Q: What does DFT-r2SCAN give for the (001) facet of Fe$_2$Pd$_6$Au (Fmmm) (d$_{slab}$ = 11.7 Å)?
A: The magnetic moment per atom is 0.97 μB/atom.

Q: What does DFT-r2SCAN give for KTaO$_3$ (KTO) (Cmmm)?
A: The unit-cell parameter a is 5.833 Å, the unit-cell parameter b is 11.63 Å and the unit-cell parameter c is 3.943 Å.

Q: What does MACE-MPA-0 (machine-learned potential) give for NaTePO$_5$ (P$\bar{1}$)?
A: The enthalpy of formation is -1.98 eV/atom.

Q: What does HISS give for the (100) facet of Mn$_2$AlSi (I4/mmm) (d$_{slab}$ = 3.7 Å) (remark: doubtful: it includes the strain energy of another functional's geometry)?
A: The γ$_{surf}$ is 0.73 J m⁻².

Q: What does DFT-HSE06 give for double perovskite Ba$_2$YOsO$_6$ (remark: not the ground state)?
A: The calculated maximum bandgap in the neighbourhood of the Fermi energy is 1.792 eV and the calculated gap between the highest occupied and lowest unoccupied levels is 1.792 eV.

Task: estimate the DFT-r2SCAN result for a Cl-on-Se substitution (Cl$_{\mathrm{Se}}$) (site 2 of 2) in a sheet of ordered MoS$_{1.25}$Se$_{0.5}$Te$_{0.25}$ (1 of 8 replaced).
Answer: substitution energy E$_{sub}$ 0.78 eV

Q: What does DFT-PBEsol give for Tl3SeF (P21/m)?
A: The VRH shear modulus G is 5.16 GPa, the E$_{VRH}$ is 14.07 GPa, the isotropic Poisson ratio (VRH) is 0.363, the longitudinal wave speed c$_L$ in a polycrystal is 1.656 km/s, the shear sound speed (polycrystalline) is 0.769 km/s and the Debye temperature Θ$_D$ from the average sound velocity is 85.89 K.

Q: What does DFT-HSE06 give for the (110) facet of MgRuGa (I4mm) (d$_{slab}$ = 9.0 Å)?
A: The calculated E$_g$ is 0.00 eV.

Q: What does r²SCAN+SOC give for La$_3$RhSe$_2$ (I4/mmm) (remark: doubtful: it includes the strain energy of another functional's geometry)?
A: The enthalpy of formation is -1.73 eV/atom.

Q: What does HSE06+D3 give for Hf$_4$ZrTiS$_2$Se$_{10}$ (P1)?
A: The V/N is 24.6 Å^3/atom.

Task: estimate the TM result for the (100) facet of BaAgGaGe$_2$ (I$\bar{4}$m2) (d$_{slab}$ = 6.9 Å).
Answer: DOS near E$_F$ (about ±0.2 eV) 0.424 states/eV per atom

Q: What does DFT-PBEsol give for RhCo (P$\bar{3}$m1)?
A: The V/N is 12.2 Å^3/atom.

Q: What does DFT-PBEsol give for the (11-20) surface of BaOsF6 (R-3m) (11.3 Å film)?
A: The γ$_{surf}$ is 0.19 J m⁻².

Task: estimate the DFT-PBEsol result for a neutral vanadium-on-Ti antisite (site 2 of 2) in ZrTi$_2$VN$_4$ (F222) (32-atom cell, chemical potentials of the pure elements) (remark: doubtful).
Answer: formation enthalpy 1.62 eV

Q: What does MVS give for the (110) facet of LiVSi$_2$O$_6$ clinopyroxene (C2/c) (d$_{slab}$ = 12.5 Å)?
A: The maximum local spin moment is 1.827 Bohr magnetons.

Task: estimate the MACE-MPA-0+D3(BJ) (machine-learned potential) result for ordered Ga$_{0.2}$Al$_{0.8}$As$_{0.8}$Sb$_{0.2}$ (Cm).
Answer: V/N 23.8 Å^3/atom

Q: What does HISS+SOC give for IrPt (P4/nmm)?
A: The DOS near E$_F$ (about ±0.2 eV) is 0.682 states/eV per atom and the ⟨v$_F$⟩ is 6.147 10⁵ m/s.

Task: estimate the DFT-HSE06 result for the (010) facet of ordered InGaS$_{0.5}$Te$_{2.5}$ (Cm) (d$_{slab}$ = 4.2 Å).
Answer: electron affinity 4.08 eV

Task: estimate the v2-sregTM result for Mn$_2$FeAl$_3$ (P4/mmm).
Answer: DOS near E$_F$ (about ±0.2 eV) 0.556 states/eV per atom, spin polarization near the Fermi level -52.13 % and maximum local spin moment 2.080 Bohr magnetons

Task: estimate the DFT-HSE06 result for MgMn$_2$F$_6$ (R$\bar{3}$).
Answer: unit-cell parameter a 5.653 Å, unit-cell parameter c 15.25 Å, theoretical density 2.929 g/cm³, ⟨d$_{NN}$⟩ 2.005 Å and minimum atomic pair distance r$_{min}$ 1.992 Å

Task: estimate the DFT-HSE06 result for a neutral As interstitial in Ni5GeAs (P4/mmm) (28-atom cell, from the pure elements) (remark: doubtful: it includes the strain energy of another functional's geometry).
Answer: formation enthalpy 2.48 eV

Task: estimate the r²SCAN+rVV10 result for the (0001) facet of ZnIr$_2$Sn$_2$ (P$\bar{3}$m1) (d$_{slab}$ = 11.0 Å).
Answer: γ$_{surf}$ 0.98 J m⁻²

Task: estimate the DD-RSH-CAM result for Y$_3$CuGeS$_7$ (P6$_3$).
Answer: calculated maximum bandgap in the neighbourhood of the Fermi energy 3.235 eV and calculated gap between the highest occupied and lowest unoccupied levels 3.235 eV
In the lab, Y3CuGeS7 (P63) shows a band gap of 2.12 eV (hexagonal, approximate).

Task: estimate the PET-MAD-S 1.6 (machine-learned potential) result for PdAu4In (C2/m).
Answer: V/N 17.7 Å^3/atom

Q: What does DFT (LDA) give for a neutral S vacancy (V$_{\mathrm{S}}$) (next to 1 Pt and 2 Sn) in TiSn$_2$PtS$_8$ (P2/m) (calculated in a cell of 24 atoms)?
A: The DOS near E$_F$ (about ±0.4 eV) is 0.253 states/eV per atom.

Q: What does DFT-r2SCAN give for a Sn-on-Te substitution (Sn$_{\mathrm{Te}}$) in β-tellurium trioxide (1 of 8 replaced)?
A: The net spin magnetic moment per cell is 2 Bohr magnetons and the maximum local spin moment is 0.194 Bohr magnetons.

Q: What does r²SCAN+rVV10 give for a neutral C interstitial in YScB4 (P6/mmm) (24-atom cell)?
A: The DOS near E$_F$ (about ±0.4 eV) is 0.262 states/eV per atom.

Q: What does DFT-PBEsol give for Pt2SeSO8 (Amm2)?
A: The V/N is 11.7 Å^3/atom.

Q: What does DFT-r2SCAN give for the (10$\bar{1}$1) facet of ScPd$_3$Au$_3$ (R$\bar{3}$) (d$_{slab}$ = 11.8 Å)?
A: The γ$_{surf}$ is 1.34 J m⁻².

Q: What does BEEF-vdW give for Ba$_2$LaAu (P4mm)?
A: The DOS near E$_F$ (about ±0.2 eV) is 1.462 states/eV per atom and the ⟨v$_F$⟩ is 2.432 10⁵ m/s.

Q: What does DFT-HSE06 give for VWMoRu (F$\bar{4}$3m) (remark: doubtful: it includes the strain energy of another functional's geometry)?
A: The enthalpy of formation is -0.11 eV/atom.

Q: What does DFT-PBEsol give for NaCu$_3$ZrSe$_2$S$_2$ (Cmm2)?
A: The CBM effective mass is 0.29 m_e.